DFT results

IrMgRhTi (F$\bar{4}$3m); SevenNet-l3i5 (machine-learned potential); min. optical phonon freq. at Γ (imag. as negative) 24.58 cm-1
AsNb$_4$P$_3$ (C2), -1.5% biaxial strain parallel to (001); PET-OMat-S (machine-learned potential); min. optical phonon freq. at Γ (imag. as negative) 145.8 cm-1
GeO$_5$Sc$_2$ (Cmc2$_1$), in the Sc$_2$SiO$_5$ lattice; DFT-HSE06; min. optical phonon freq. at Γ (imag. as negative) 75.12 cm-1
Bi$_2$CsRbS$_4$ (C2); DFT-PBEsol; min. optical phonon freq. at Γ (imag. as negative) 33.61 cm-1
Li$_2$SeSnTe$_3$Zn (Cm); DFT-PBEsol; min. optical phonon freq. at Γ (imag. as negative) 45.32 cm-1
AgAu$_2$Zn (P4/mmm); PET-OMat-S (machine-learned potential); min. optical phonon freq. at Γ (imag. as negative) 56.25 cm-1
Bi$_2$Hf$_3$P$_2$Ta (P3m1); DFT-PBEsol; min. optical phonon freq. at Γ (imag. as negative) 68.02 cm-1
Ag$_2$ClCs$_3$ (P4/mmm); SevenNet-l3i5 (machine-learned potential); min. optical phonon freq. at Γ (imag. as negative) 18.75 cm-1
perovskite AlCTi$_3$, uniaxial [110] strain of +1.5%; DFT-r2SCAN; min. optical phonon freq. at Γ (imag. as negative) 216.3 cm-1
BGaInP$_3$ (P6$_3$mc), (0001) in-plane biaxial strain of -3%, no out-of-plane cell relaxation; DFT-r2SCAN; min. optical phonon freq. at Γ (imag. as negative) 39.50 cm-1
Sr2NbO4 (I4/mmm), +2% uniaxial strain along [110], other dimensions held; DFT-PBEsol; min. optical phonon freq. at Γ (imag. as negative) 71.16 cm-1
ZrS2 (P63mc), +3% uniaxial strain along [11-20]; r2SCAN+D3(BJ); min. optical phonon freq. at Γ (imag. as negative) 22.73 cm-1
Hf$_2$NiW (P4/mmm), in the Ti$_2$WNi lattice; SevenNet-l3i5 (machine-learned potential); min. optical phonon freq. at Γ (imag. as negative) 98.96 cm-1
Ni$_4$SeTe$_3$ (R3m); PET-OMat-S (machine-learned potential); min. optical phonon freq. at Γ (imag. as negative) 12.25 cm-1
Hf$_3$O$_8$Sn (I$\bar{4}$2m); DFT-PBEsol; min. optical phonon freq. at Γ (imag. as negative) 54.26 cm-1; one-third of the trace of the high-frequency dielectric tensor 5.153; zero-frequency electronic refractive index (directional average) 2.270; refractive index difference n$_e$ − n$_o$ -0.099
As$_3$BN$_4$ (P$\bar{4}$3m), in the In$_3$BN$_4$ lattice; DFT-HSE06; min. optical phonon freq. at Γ (imag. as negative) -269.9 cm-1
NaNbSe3 (R-3); DFT-r2SCAN; min. optical phonon freq. at Γ (imag. as negative) 38.00 cm-1
SiTi$_3$ (Pm$\bar{3}$n); DFT-r2SCAN; min. optical phonon freq. at Γ (imag. as negative) 167.4 cm-1
CrV$_3$ (P4/mmm); SevenNet-l3i5 (machine-learned potential); min. optical phonon freq. at Γ (imag. as negative) 151.6 cm-1
K3F2Br (Immm), +1.5% uniaxial strain along [100]; DFT-r2SCAN; min. optical phonon freq. at Γ (imag. as negative) 50.30 cm-1; one-third of the trace of the high-frequency dielectric tensor 2.141; zero-frequency electronic refractive index (directional average) 1.463
O$_6$OsRuSr (P312); DFT-HSE06; min. optical phonon freq. at Γ (imag. as negative) 63.21 cm-1
AlCuNi (P4mm); DFT-PBEsol; min. optical phonon freq. at Γ (imag. as negative) 125.6 cm-1
Sr3GaO (Pm-3m); DFT-r2SCAN; min. optical phonon freq. at Γ (imag. as negative) 74.94 cm-1
Ag$_3$F$_3$O$_3$W (R3); PET-OMat-S+D3(BJ) (machine-learned potential); min. optical phonon freq. at Γ (imag. as negative) 38.36 cm-1
AgAl$_3$Ti$_2$ (Cmmm), +1.5% biaxial strain parallel to (010); DFT-PBEsol; min. optical phonon freq. at Γ (imag. as negative) 112.8 cm-1
BeInAlSe4 (I-4); DFT-r2SCAN; min. optical phonon freq. at Γ (imag. as negative) 80.23 cm-1; one-third of the trace of the high-frequency dielectric tensor 6.063; zero-frequency electronic refractive index (directional average) 2.462; refractive index difference n$_e$ − n$_o$ -0.033
Al$_3$Cu$_2$Sr (P6/mmm); DFT-r2SCAN; min. optical phonon freq. at Γ (imag. as negative) 111.3 cm-1
L10 IrNb, -1.5% strain along the [100] axis, no transverse cell relaxation; PET-OMAD-S (machine-learned potential); min. optical phonon freq. at Γ (imag. as negative) 154.5 cm-1
CdS$_7$Zn$_6$ (R3m); DFT-PBEsol; min. optical phonon freq. at Γ (imag. as negative) 31.87 cm-1
GeS$_3$SnTe (P3m1); rVV10; min. optical phonon freq. at Γ (imag. as negative) 25.85 cm-1
As$_3$Ga$_4$N (Amm2), in the Al$_4$NAs$_3$ lattice; SevenNet-0 (machine-learned potential); min. optical phonon freq. at Γ (imag. as negative) 49.83 cm-1
CdSe$_4$TeZn$_4$ (R3m), -0.8% biaxial strain parallel to (11$\bar{2}$0); DFT-PBEsol; min. optical phonon freq. at Γ (imag. as negative) 23.61 cm-1